According to r2SCAN+rVV10//rev-vdW-DF2, the reaction acac* + HI* → Hacac* + I* on Ru(0001) (Hacac: acetylacetone (enol), acac: acetylacetonate) (remark: the same calculation in rev-vdW-DF2 missed its lab check; a lower minimum lies just before the saddle; the top lies below the separated reactants or products) has an E_act vs. separately adsorbed reactants of -0.12 eV.